{"compound": "indium antimonide InSb", "space_group": "Cmcm", "system": "ε_biax = +2.4% in the (010) plane", "method": "SevenNet-0 (machine-learned potential)", "remark": "doubtful", "lowest optical phonon at the zone centre (negative if imaginary) [cm⁻¹]": 11.88}